DFT results

interstitial H near the interface of amorphous ZrO2 on amorphous Al2O3, 2.2 Å into the amorphous Al2O3 from interface 1, bonded to 1 O at charge +1, bonded to 1 Al at charge -1 / DFT-HSE06 (remark: one site in one model; a metastable level; the H stays a proton, with its electrons on the stack's own atoms; this method missed its lab check; includes rebonding) / Franck–Condon (vertical) transition level from charge -1 to 0, above Ev of a-ZrO₂: 0.12 eV / reorganization energy in the final charge state, q = -1 → 0: 3.24 eV / ΔQ = (Σ mi ΔR_i²)^½ between charge states 0 and -1: 17.7 amu^½ Å
NiSi (nickel monosilicide) (space group Pnma, no. 62), vacancy-mediated migration of Cu, substitutional on the Ni site, paired with a Ni vacancy, b < a < c setting / PBEsol on r²SCAN geometries (remark: not checked against measurements; activation energies built on it missed their lab check) / diffusion barrier along [010]: 2.52 eV / upper bound on the migration barrier for three-dimensional diffusion: 2.60 eV / maximum saddle-point energy of the dopant-moving jumps, with the lowest dopant–vacancy pair as zero: 2.52 eV
Au₃KSn₃ (space group Pmmn, no. 59), structure optimized with r2SCAN, axes chosen so that c > b > a / LAK + Boltzmann transport with a constant mean free path (remark: the same calculation in r2SCAN missed its lab check) / low-field ordinary Hall constant at 295 K for a field applied along the a direction (positive if hole-like): 0.499 ×10⁻¹⁰ m³/C / normal Hall coefficient at 295 K (low field along b, negative for n-type conduction): -3.18 ×10⁻¹⁰ m³/C / low-field ordinary RH (295 K, H ∥ c): -1.20 ×10⁻¹⁰ m³/C / ordinary Hall effect (OHE) coefficient averaged over orientations at 295 K (weak field, negative for electrons): -1.29 ×10⁻¹⁰ m³/C
gas-phase dissociation BMe(NMe2)2⁺ → BMe(NMe2) + NMe2⁺ / ωB97M-V//ωB97X-D3(BJ) (remark: not checked against measurements; a ground state's spin is unsure; the ion is taken intact, though it has a lower isomer) / energy of dissociation at 0 K: 6.00 eV